DFT results

1. V2Mo2C3 (space group C2/m), (201) surface: r2SCAN work function 4.01 eV
2. Au₆Hf₁₁N₆ (001) surface (space group No. 59): r2SCAN work function 4.06 eV
3. Ga₂Ta₃N (310) surface (space group No. 213): r2SCAN work function 4.16 eV
4. Pd2GaSn3 (space group Pcca), (110) surface: r2SCAN work function 4.43 eV
5. Ni₂KP₄ (321) surface (space group No. 139), spin polarization neglected: r2SCAN work function 3.92 eV
6. Ta3W (space group Immm), (114) surface: r2SCAN work function 4.18 eV
7. TcMo₃V₄ (102) surface (space group No. 47): r2SCAN work function 4.20 eV
8. GaNbSi (010) surface (space group No. 43): r2SCAN work function 3.76 eV
9. CuLu (010) surface (space group No. 63): r2SCAN work function 3.30 eV
10. W2OsN (space group P63/mmc), (10-10) surface: r2SCAN work function 5.14 eV
11. SnTe₂ (tin ditelluride) (space group No. 164), (011̄1)-oriented surface: r2SCAN work function 5.44 eV
12. Nb₄S (001) surface (space group No. 129): r2SCAN+D4 work function 4.17 eV
13. GaPdBa₂ (001) surface (space group No. 11): r2SCAN work function 1.96 eV
14. Pd₂LaSb₂ (112) surface (space group No. 129): r2SCAN work function 4.12 eV
15. Y₃Ge₅Br (001) surface (space group No. 59): r2SCAN+rVV10 work function 3.36 eV
16. AlW₃ (001) surface (space group No. 129): r2SCAN work function 3.34 eV